Calculated properties

r²SCAN molecular dynamics predicts that one impact of a neutral 35 eV Ar atom on free-standing single-layer hexagonal BN (incident along the normal, aimed at a point 0.1 Å from the middle of the widest gap between the top atoms, on a line that passes 1.35 Å from N at the top and 1.38 Å from B at the top, slab at 0 K) (remark: not checked against measurements; one trajectory, not a mean) has a number of the slab's bonds left broken of 0.00. RPBE molecular dynamics gives one impact of a neutral 50 eV Ar atom on Cu(111) surface, bare before 9.1 Cl per nm² were added (incident along the normal, aimed at a point 0.1 Å from the highest Cu atom, on a line that passes 1.83 Å from Cl 1.6 Å above the top and 1.97 Å from Cl 1.6 Å above the top, slab at 0 K) (remark: not checked against measurements; one trajectory, not a mean) a number of the slab's bonds left broken (between the atoms that remain, after relaxing) of 94 and a number of new bonds in the slab (between the atoms that remain, after relaxing) of 56.